Computed values

Compound & Symmetry & Case & Theory & Result \\
\hline
ordered Sn0.5Ge0.25Si0.25 & P3m1 & at 1.5 GPa & PBE & lattice constant a 4.283 Å; lattice constant c 7.052 Å; density 5.012 g/cm³; mean distance to the nearest neighbour 2.621 Å; shortest distance from Ge to its first shell of neighbours 2.638 Å; longest distance from Ge to its first shell of neighbours 2.663 Å \\
Ti2TaNbRu4 & P4/mmm & +2.4% biaxial strain in the (001) plane & PBEsol & lattice constant a 3.134 Å; lattice constant c 12.23 Å; density 10.70 g/cm³; mean distance to the nearest neighbour 2.676 Å; shortest distance from Ti to its first shell of neighbours 2.653 Å; longest distance from Ti to its first shell of neighbours 2.680 Å \\